Formula; Case; Theory; Remark; Kinetic energy of the remaining atoms at the end of the simulation (516 fs) [eV]; Rise in the system's potential energy when the run ends at 516 fs [eV]; Energy lost to the surrounding solid (modeled as damping) by the end of the simulation at 516 fs [eV]
Si(100)-(2×1) surface with all dimers doubly occupied by Br (one per dimer atom); one impact of a neutral 25 eV Br atom, normal incidence at 0 K, aimed 0.1 Å off the highest Si, the path missing an Br 2.1 Å above the top by 0.77 Å and a top-level Si by 0.10 Å; r²SCAN molecular dynamics; one trajectory, not a mean; 7.67; 9.30; 8.06